With r²SCAN+rVV10, we obtain for the band of the bend of OH bonded to Ga and W (the higher in wavenumber of 2 such; one mode per cell) at the reacting site before the step O-WF5* + H2O → O-WF4(OH)* + HF (earlier: WF6 binds at O-H and loses F as HF) on amorphous InGaZnO4 with 6.9 OH/nm² (simulation cell of 1.2 nm²) (remark: not checked against measurements; one small patch, and a learned potential made the glass) an IR intensity per cell with the field normal to the surface of 20 km/mol.